Computed values

compound, symmetry, case, method, remark, result
3C-SiC, #216, "point defect Au_i, in the lowest form on its migration path", GGA-PBEsol, not checked against measurements, "lowest eigenvalue of the elastic dipole tensor in charge state +1, with the Fermi level at the VBM (positive for lattice expansion) 23.3 eV; intermediate principal double-force moment of the defect (elastic dipole, positive = expansive), charge +1, Fermi level at the top of the valence band 23.9 eV; maximum eigenvalue of the elastic dipole tensor Pij for q = +1 and EF = E_VBM (positive = expansive) 24.3 eV"
α-Al2O3, R-3c, "C on O's site next to interstitial H, in its lowest form at each charge", HSE, not checked against measurements, "lowest eigenvalue of the elastic dipole tensor in charge state -1, with the Fermi level at the VBM (positive for lattice expansion) 6.7 eV; intermediate principal double-force moment of the defect (elastic dipole, positive = expansive), charge -1, Fermi level at the top of the valence band 15.3 eV; maximum eigenvalue of the elastic dipole tensor Pij for q = -1 and EF = E_VBM (positive = expansive) 17.5 eV"